Calculated properties

AlLiK₂H₆ in Fm-3m by GGA-PBEsol → bulk modulus 32 GPa
ZrGe3O8 in P2 by rigid-ion Morse (force field) → bulk modulus 267 GPa
SnZn₂Cu₄GeSe₈ in Amm2 by MACE-MPA-0 (machine-learned potential) → bulk modulus 57 GPa
CuRh₂Mo in I4/mmm by SevenNet-l3i5 (machine-learned potential) → bulk modulus 203 GPa